| Formula | Space group | Case | Method | Remark | Result |
|---|---|---|---|---|---|
| near-interfacial germanium vacancy in a SiO$_2$/Si$_{0.5}$Ge$_{0.5}$ heterostructure ((001) orientation, Si$_{0.5}$Ge$_{0.5}$ strained to match Si) | - | 9.0 Å from interface 2 on the Si$_{0.5}$Ge$_{0.5}$ side, at a site with 2 Ge and 2 Si nearest neighbours | r2SCAN meta-GGA | one site in one model; one charge is only metastable; a nearby site is lower; a lower state of another sort isn't counted; the defect moves or rebonds away from this site; not converged with the cell's size; the same calculation in HSE06 missed its lab check | thermodynamic charge transition level ε(-2/-3) referenced to the Si$_{0.5}$Ge$_{0.5}$ valence band maximum 0.81 eV |
| Al(CH3CH(CH2)CH3)(Me-amd) adsorbed on Al-terminated NiAl(100) | - | Me-amd: N,N'-dimethylacetamidinate | rev-vdW-DF2 | this method missed its lab check | formation energy taking Al(s), CH$_4$(g), NH$_3$(g) and H$_2$(g) as the reference states 2.98 eV |
| gaseous IrCl3 | - | 10 Pa diluted in 100 Pa N$_2$ | unimolecular rate theory on ωB97M-V//PBE0-D3(BJ) | this method missed its lab check on main-group rates; the vapour is mostly oligomers, which may decompose faster; faster routes may be missing; spin-orbit coupling is treated only roughly | log10 of the upper limit to the total single-step unimolecular decomposition rate via monomers in s⁻¹ at 100 °C -25.0; log10 of the upper limit to the total single-step unimolecular decomposition rate via monomers in s⁻¹ at 200 °C -15.7; log10 of the upper limit to the total single-step unimolecular decomposition rate via monomers in s⁻¹ at 300 °C -9.7; log10 of the upper limit to the total single-step unimolecular decomposition rate via monomers in s⁻¹ at 400 °C -5.7; temperature at which an upper bound on the total one-step unimolecular decomposition rate by way of monomers reaches 0.01 s⁻¹ 580 °C |
| monoclinic HfO2 | P21/c | S on O's site next to interstitial F, charge 0, spin 1/2, on the O site with 3 Hf at a mean 2.08 Å, about C1 symmetry, nucleus: Hf with 6 O at 2.12 to 2.31 Å, 1 F at 2.24 Å and 1 S at 2.45 Å, 2.45 Å from the atom with the most spin | DD-PBE0 on HSE06 geometries | this charge is never the stable one | net unpaired spin inside the atomic Voronoi polyhedron 0.015 electrons |